{"formula": "Ge4SeS3", "sg": "P-1, triclinic", "case": "germanium-site erbium, atomically ordered alloy, substitution at the 2i Wyckoff site, 3 neighbouring S atoms, average site–S distance 2.44 Å", "xc": "r2SCAN+rVV10", "Bader charge of the Er atom in charge state +1 [e]": 1.94}
{"formula": "Si2CN4", "sg": "Aea2", "case": "Er on C's site", "xc": "DFT (r2SCAN)", "remark": "this charge state isn't settled", "Bader charge of the Er atom in charge state -3 [e]": 2.03, "Bader charge of the Er atom in charge state -4 [e]": 2.02}